DFT results

1. 4H-SiC (space group P63mc), B on C's site next to Si on C's site, 4H polytype, charge 0, spin 1/2, on the quasi-cubic site of C and the quasi-cubic site of C, about C1 symmetry: r2SCAN on HSE06 geometries total spin population on the B atoms 0.22 electrons, total spin population on the C atoms 0.30 electrons, total spin population on the Si atoms 0.48 electrons
2. h-BN (space group P63/mmc), Be_B-C_N complex, experimental lattice parameters, q = +1, S = 1/2, approximately Cs symmetry: PBEsol on HSE06 geometries total spin population on the B atoms 0.03 electrons, total spin population on the Be atoms 0.01 electrons, total spin population on the C atoms -0.04 electrons, total spin population on the N atoms 1.00 electrons